First-principles data

Ca2Ag4ZnGa3 (P-4m2), neutral Ag vacancy (site 3 of 3), 30-atom cell
functional: DFT (PBEsol)
electronic DOS in a window of about ±0.4 eV centered on the Fermi energy: 0.467 states/eV per atom

trigonal Ca2Cu4SiGe (P-3m1, No. 164)
functional: r2SCAN+SOC
electronic DOS in a window of about ±0.4 eV centered on the Fermi energy: 0.347 states/eV per atom